First-principles data

r2SCAN gives Ti4C3N (space group R-3m) an incompressibility of 271 GPa.
r2SCAN predicts that 4H-ZnS has an incompressibility of 78 GPa. Measurements on ZnS (sphalerite, F-43m) find a bulk modulus of 76.5 GPa (isothermal).
r2SCAN predicts that Zn8Ni4Mg (space group I4/mmm) has an incompressibility of 118 GPa.
r2SCAN+rVV10 gives RhSbAs (space group P2_1/c) an incompressibility of 136 GPa.
r2SCAN+rVV10 gives Y3O (space group R-3c) an incompressibility of 73 GPa.
r2SCAN+rVV10 predicts that BaP2 (space group P2_1/c) has an incompressibility of 42 GPa.
r2SCAN gives Sn4Ga2Mn6Hf (space group P6/mmm) an incompressibility of 82 GPa.
r2SCAN predicts that Mn2GaPaO6 (space group R3) has an incompressibility of 137 GPa.
r2SCAN+rVV10 gives Ti5NbC5 (space group Cm) an incompressibility of 225 GPa.
r2SCAN predicts that HfIn (space group P4/mmm) has an incompressibility of 107 GPa.
r2SCAN+rVV10 gives Cd2HgTe2Se (space group I-4m2) an incompressibility of 46 GPa.
r2SCAN gives Nd3As2Se (space group Immm) an incompressibility of 77 GPa.